Formula & System & Method & Remark & Initial-state O 1s core-level binding energy shift relative to the O average in the defect-free film [eV] & Initial-state O 1s core-level binding energy shift relative to the same atom in the defect-free structure [eV] \\
\hline
amorphous InGaZnO$_{4}$ & O atom (bonded to 3 In and 1 Ga; 2.90 Å from the defect) at an O vacancy holding one H (charge -1; as H on metal; the missing O was bonded to 1 In, 2 Ga and 1 Zn; nearest metals Ga at 1.8 Å, Ga at 2.1 Å, In at 2.3 Å, Zn at 2.4 Å and In at 3.7 Å) & r²SCAN & not checked against measurements; a learned potential made the glass; metals trap two of the electrons, and in HSE06 such forms are almost never as stable as charge +1; without the cell's charged background, about 0.2 eV higher per unit of positive charge; with the core hole its sign may differ & 0.04 & -0.29 \\